r2SCAN ΔSCF on r2SCAN+rVV10 geometries gives a C atom (in CH3; bonded to 3 H, and to Pd of the surface; one of 2 alike) of reacted GaMe3 (split into CH3Ga (on Pd) and 2 × CH3 (on Pd)) on bare Pd(111) (coverage 0.95 per nm²) (remark: its lab check passed, but had no case like this; other products may be lower) a C 1s core-level binding energy relative to E_F (calibrated against one experimental peak) of 282.86 eV.
r2SCAN ΔSCF on r2SCAN+rVV10 geometries predicts that a C atom (in C3NiO3; bonded to O and Ni; one of 3 alike) of the adsorbed product of the step Ni(CO)4 → Ni(CO)3* + CO on (101) surface of α-cristobalite SiO2 with a single-silanol density of 4.9 nm⁻² (coverage 0.61 per nm²) (remark: its lab check passed, but had no case like this; the product may have lower forms; less sure, as electrons probably drifted into a level that the hole pulls down) has an E_B(C 1s) (adsorbate-free surface E_vac = 0, calibrated to one experimental line) of 292.90 eV.
PBEsol ΔSCF on r2SCAN+rVV10 geometries gives a C atom (bonded to 3 H and C; one of 4 alike) of intact adsorbed Si(OEt)4 on clean Ge(100)-p(2×2) with buckled dimers (coverage 0.78 per nm²) (remark: its lab check passed, but had no case like this) an E_B(C 1s) (adsorbate-free surface E_vac = 0, calibrated to one experimental line) of 289.86 eV.
r2SCAN ΔSCF on r2SCAN+rVV10 geometries gives a C atom (in C2H5; bonded to 3 H and C; one of 2 alike) of the adsorbed product of the step ZnEt* → Zn* + Et* (earlier: ZnEt2 dissociates at its bond to Et) on bare Al(111) (coverage 0.91 per nm²) (remark: its lab check passed, but had no case like this; the product may have lower forms) a C 1s core-level binding energy relative to E_F (calibrated against one experimental peak) of 284.49 eV.
PBEsol ΔSCF on r2SCAN+rVV10 geometries predicts that a C atom (in C2H6N; bonded to 3 H and N; one of 2 alike) of the adsorbed product of the step SiMe3(NMe2) → SiMe3* + NMe2* on W(110) with half a monolayer of O adsorbed at three-fold hollows in a (2×1) pattern (coverage 0.88 per nm²) (remark: its lab check passed, but had no case like this; the product may have lower forms) has a C 1s core-level binding energy relative to E_F (calibrated against one experimental peak) of 285.16 eV.
r2SCAN ΔSCF on r2SCAN+rVV10 geometries predicts that a C atom (in C10H9Co2O4; bonded to O and Co, and to Ir of the surface; one of 2 alike) of reacted dicobalt hexacarbonyl tert-butylacetylene (split into C10H9Co2O4 (on Ir), 2 × CO (on Ir) and H (on Ir)) on bare Ir(111) (coverage 0.63 per nm²) (remark: its lab check passed, but had no case like this; other products may be lower) has a C 1s core-level binding energy relative to E_F (calibrated against one experimental peak) of 285.59 eV.
r2SCAN ΔSCF on r2SCAN+rVV10 geometries predicts that a C atom (in C5H5Ni; bonded to H and 2 C; one of 3 alike) of the adsorbed product of the step N-H* + NiCp2 → N-Ni(C5H5)* + CpH on (0001) surface of β-Si3N4 with NH2 and NH coverages of 6.0 and 6.0 nm⁻² (coverage 0.67 per nm²) (remark: its lab check passed, but had no case like this; the product may have lower forms) has an E_B(C 1s) (adsorbate-free surface E_vac = 0, calibrated to one experimental line) of 287.09 eV.
RPBE ΔSCF on r2SCAN+rVV10 geometries predicts that a C atom (bonded to 2 H, O and C; one of 3 alike) of intact adsorbed (3-aminopropyl)triethoxysilane on adsorbate-free Mo (110) facet (coverage 0.65 per nm²) (remark: its lab check passed, but had no case like this) has a C 1s core-level binding energy relative to E_F (calibrated against one experimental peak) of 286.53 eV.